Al2GaB3N3P3 [No. 189], Si substituting for Al, 1 in 6
functional: PBE+D3(BJ)
unit cell dimension a: 5.478 Å
c: 6.385 Å
average nearest-neighbor distance at the 3-coordinate dopant site: 1.702 Å
relative change in mean atomic volume: -3.501 %

rock salt TiN, neutral N-site vacancy, 32-atom cell, Ti-rich
functional: PET-MAD-S 1.6 (machine-learned potential)
defect formation enthalpy ΔHf: -1.38 eV

sphalerite ZnSe(110) surface, 6.1 Å film
functional: PBE
average nearest-neighbour interatomic distance: 2.430 Å
slab thickness between the outermost nuclei: 4.345 Å
shortest interatomic contact: 2.411 Å

Al6SbP2As3(10-10) surface [No. 157], 18.1 Å film
functional: HSE06@PBE
calculated band-gap energy: 2.10 eV

LiCl [No. 156], Se substituting for Cl, 1 in 18
functional: TASK
total spin moment ms of the cell: 1 μB
maximum site-projected spin moment: 0.384 μB

InScAl4N6 [P3m1], neutral Sc-on-Al antisite (site 3 of 4), 36-atom cell, from the pure elements
functional: MACE-MPA-0 (machine-learned potential)
defect formation enthalpy ΔHf: -0.26 eV

NbW2GeSi5 [Cm], neutral Ge-on-W antisite (next to 2 Ge and 8 Si), 27-atom cell, from the pure elements
functional: r2SCAN
defect formation enthalpy ΔHf: 4.79 eV

Hf3Ge3N8 [No. 146]
functional: PBE
unit cell dimension a: 10.12 Å
c: 6.447 Å

YLaGe2O7 [C2]
functional: PBEsol
bulk elastic modulus: 112 GPa

BP, neutral B-on-P antisite in a sheet, 32-atom cell
functional: optB86b-vdW
ionization potential: 5.46 eV

β-Sb2Te3 [No. 12], Sn substituting for Sb (site 2 of 2), 1 in 12
functional: r2SCAN+D3(BJ)
remark: doubtful: it includes the strain energy of another functional's geometry
substitutional energy: -0.33 eV

C15 ScFe2, Zr substituting for Sc, 1 in 8
functional: PBE
N(E) within ~0.4 eV of EF: 0.801 states/eV per atom
total spin moment ms of the cell: 22.83 μB
maximum site-projected spin moment: 1.796 μB

Be3Cu [C2/m], neutral Cu vacancy, 24-atom cell, Cu-rich
functional: PET-OMat-S (machine-learned potential)
defect formation enthalpy ΔHf: 1.36 eV

CuSe2(110) surface [No. 205], 6.6 Å film
functional: PET-OMAD-S (machine-learned potential)
surface energy per unit area: 0.49 J m⁻²

MgCd4HgS6 [No. 8]
functional: LAK
remark: doubtful: it includes the strain energy of another functional's geometry
formation enthalpy: -0.91 eV/atom

SnSi [No. 1]
functional: r2SCAN
remark: doubtful: it includes the strain energy of another functional's geometry
formation enthalpy: 0.28 eV/atom